PBEsol run on a-SiO₂ surface at a coverage of 4.1 OH/nm², band of the umbrella of CH3 bonded to C (one mode per cell) at the reacting site after the step (O)2Hf(NEtMe)2* + H2O → (O)2Hf(NEtMe)(OH)* + HNEtMe (earlier: Hf(NEtMe)4 binds at O-H and loses NEtMe as HNEtMe, then the grafted group loses NEtMe as HNEtMe to another O-H), cell covering 1.5 square nanometres (remark: such values missed their lab check in r2SCAN+rVV10; one small patch, and a learned potential made the glass; the product may have lower forms) finished: harmonic vibrational frequency = 1331 cm-1
r2SCAN on HSE06 geometries run on α-quartz GeO2 (P3121), F on O's site next to Y on Ge's site, charge +1, spin 1/2, about C1 symmetry, nucleus: Ge with 4 O at 1.73 to 1.74 Å, 3.6 Å from the atom with the most spin (remark: the isotropic part lacks core polarization) finished: isotropic ⁷³Ge hyperfine constant = 0.94 MHz, ⁷³Ge axial hyperfine parameter b (defined by A∥ = a + 2b) = -0.06 MHz